* KHSO₃ (P1̄, no. 2): r²SCAN density 2.473 g/cm3, avg. NN distance rNN 1.542 angstrom, length of lattice vector a 4.819 angstrom, b lattice parameter 5.655 angstrom, unit-cell parameter c 6.504 angstrom, average distance from the S site to its 3 nearest neighbors 1.550 angstrom
* C₁₈H₁₀S₄ (P1̄, no. 2): r2SCAN+D3(BJ) density 1.556 g/cm3, avg. NN distance rNN 1.239 angstrom, length of lattice vector a 6.904 angstrom, b lattice parameter 7.378 angstrom, unit-cell parameter c 7.901 angstrom, mean radius of the first coordination shell around the sulfur site 1.714 angstrom
* AgCuBi (I4/mmm, no. 139): r²SCAN density 10.44 g/cm3, avg. NN distance rNN 2.740 angstrom, length of lattice vector a 4.320 angstrom, unit-cell parameter c 12.97 angstrom, average distance from the Bi site to its 9 nearest neighbors 2.981 angstrom
* BaMgGa4 (P6/mmm): r²SCAN density 5.340 g/cm3, avg. NN distance rNN 2.842 angstrom, length of lattice vector a 4.549 angstrom, unit-cell parameter c 7.644 angstrom, average distance from the Ba site to its 14 nearest neighbors 3.597 angstrom
* Sc₂MnTeO₈ (Cmmm, no. 65), ferromagnetic (110) sheets with alternating magnetization: r²SCAN density 4.919 g/cm3, avg. NN distance rNN 1.926 angstrom
* Pu₂Pt₂Ge (P4/mbm, no. 127): PBEsol (remark: not the ground state) density 15.45 g/cm3, avg. NN distance rNN 2.765 angstrom, length of lattice vector a 7.300 angstrom, unit-cell parameter c 3.835 angstrom, average distance from the Ge site to its 4 nearest neighbors 2.855 angstrom
* SiSb2Te4 (R-3m), R-3m order with 20% unlike pairs: r2SCAN+rVV10 density 6.245 g/cm3, avg. NN distance rNN 2.968 angstrom, length of lattice vector a 4.223 angstrom, unit-cell parameter c 80.80 angstrom
* Fe₅PtCoNi₃ (P4mm, no. 99): PBEsol density 10.35 g/cm3, avg. NN distance rNN 2.478 angstrom, length of lattice vector a 2.557 angstrom, unit-cell parameter c 17.41 angstrom, average distance from the Co site to its 12 nearest neighbors 2.488 angstrom